First-principles data

DFT (r2SCAN) predicts that LaIrC (P42/mmc) has a ΔE_f of -0.56 eV/atom. r²SCAN+rVV10 predicts that BaHgTe2 (Pmc21, orthorhombic) has a bulk modulus K of 29 GPa. DFT (PBE) gives Ta6OsC3 (P63/mmc, hexagonal) a magnetic moment of 0.00 μB per atom. r²SCAN+rVV10 predicts that MnSnTe5 (I-4, tetragonal) has a density of 5.75 g cm⁻³ and a cohesive energy (E_coh) of 2.98 eV/atom. r²SCAN+rVV10 gives Ba2MgCd3Bi4 (P4/nmm) an atomic volume of 32.0 Å³/atom. r²SCAN+U gives CoBO3 (R-3c, rhombohedral) a density of 4.99 g cm⁻³. rev-vdW-DF2 predicts that NaTi2Cl6 (P-31m, trigonal) has an atomic volume of 22.8 Å³/atom. hybrid DFT (HSE06) predicts that laurionite (lead hydroxychloride) has a calculated E_g of 4.41 eV. DFT (r2SCAN) predicts that ErPt2Au (P4/mmm, tetragonal) has an atomic volume of 17.4 Å³/atom. DD-r²SCANH with spin-orbit coupling gives SrP4O11 (P1) a calculated E_g of 9.46 eV. r²SCAN+rVV10 predicts that Ca2H2O (P-3m1, trigonal) has an atomic volume of 12.9 Å³/atom. DFT (PBE) gives BaZnO2 (P3121) a G-modulus of 33 GPa and a modulus of elasticity in tension of 86 GPa. DFT (r2SCAN) gives KPtAs (P63/mmc, hexagonal) (treated as non-magnetic) a calculated E_g of 0.00 eV. DFT (PBEsol) predicts that copper metaphosphate (CuP2O6) (I4122, tetragonal) (remark: the magnetic order is undecided) has a highest magnetic moment on any atom of 0.65 μ_B, a spontaneous magnetization of 0.00 T and an energy gain of the FM state over the most stable alternative spin configuration of 0.0 meV per magnetic atom. rev-vdW-DF2 gives HS2Br3 (P1) a calculated E_g of 1.59 eV. DFT (r2SCAN) predicts that AuTaO4 (C2/c, monoclinic) has a magnetic moment of 0.00 μB per atom.